DFT results

formula  symmetry  case  method  energy relative to the unstrained cell [meV/atom]  shear stress [GPa]
Bi₂OS₂  No. 129  +4.5% [001]/[100] shear strain  r²SCAN+D3(BJ)  2.049  0.680